Computed values

## t-ZrO₂, La_Zr
DD-RSH-CAM results
remark: this charge state isn't settled
La–O nearest-neighbour bond length for charge +1: 2.30 Å
La off-site displacement, q = +1: 0.06 Å
La–O nearest-neighbour bond length for charge -1: 2.33 Å
La off-site displacement, q = -1: 0.00 Å

## ferroelectric orthorhombic HfO₂, La_Hf
hybrid DFT (HSE06) results
La–O nearest-neighbour bond length for charge +1: 2.21 Å
La off-site displacement, q = +1: 0.25 Å
La–O nearest-neighbour bond length for charge 0: 2.29 Å
La off-site displacement, q = 0: 0.16 Å
La–O nearest-neighbour bond length for charge -1: 2.21 Å
La off-site displacement, q = -1: 0.13 Å